{"compound": "tetragonal MnTl2SiSe4", "space_group": "#121", "system": "neutral Tl-on-Si antisite defect (Tl_Si), 32-atom simulation cell", "method": "r2SCAN", "remark": "not the ground state", "net spin magnetic moment per cell [μ_B]": 19, "maximum site-projected spin moment [μ_B]": 4.374}